crystal & case & method & remark & deformation energy of the surface [eV] & interaction energy of the deformed adsorbate and surface [eV] & nonlocal dispersion term of the adsorption energy [eV] & zero-point energy change on adsorption [eV] & highest harmonic wavenumber of the adsorbate [cm-1] \\
\hline
atomic O adsorbed on α-quartz SiO2(0001) with 9.7 geminal silanols per nm² & coverage of 0.70 nm⁻² & r2SCAN+rVV10 & at best metastable, as a reacted form is lower in r2SCAN+rVV10; a bond of the surface opens & 3.74 & -4.81 & -0.08 & 0.10 & 955 \\